Simulation summary

## tetragonal NbAu4Ag (space group No. 123)
GAM results
formation energy: 0.0 eV per atom

## hexagonal Cs2Zn2AsP (space group No. 187), 1/1 SL
r2SCAN meta-GGA results
bulk modulus: 36 GPa